formula	symmetry	case	functional	Allen-Dynes logarithmic average frequency ω_ln (r2SCAN, any SOC correction included) [meV]	λ⟨ω²⟩ (r2SCAN, with any SOC correction) [meV²]
Sc₃Rh₄Al	P4/mmm	spin-orbit: if heavy	r2SCAN meta-GGA	19.2	52